DFT results

| formula | system | theory | remark | net charge on the attacked W by Bader partitioning [e] | Bader charge q(O) of the leaving atom [e] | Bader charge q of the O from the incoming molecule [e] | QTAIM charge of the transferred H atom [e] |
|---|---|---|---|---|---|---|---|
| glassy WO3 | reaction W-O + H2O → W-OH + H-O of one molecule with one W-O bond, at a single W–O bond (length 1.84 Å) picked for a low-lying product, the W attacked having 4 O bonded and the O leaving having 2 W, angled 122° to the bond, molecule beside it, pre-reaction | r2SCAN+rVV10 | a learned potential made the glass; other bonds change too; its cells are open ones, with large voids | 2.97 | -1.10 | -1.23 | 0.68 |